Q: What does DFT (PBEsol) give for YInN2 (space group R-3m) (at 4.5 GPa)?
A: The volume strain εV is -2.439 %.

Task: estimate the DFT (PBEsol) result for Au6CSi2 (space group P-62m) (at 16 GPa).
Answer: volume strain εV -11.80 %

Task: estimate the DFT (PBEsol) result for Ni2Ge (space group P6_3/mmc) (at 9 GPa).
Answer: volume strain εV -4.002 %

Task: estimate the DFT (PBEsol) result for Pd2RuNiGe2 (space group P-6m2) (at 5 GPa).
Answer: volume strain εV -2.324 %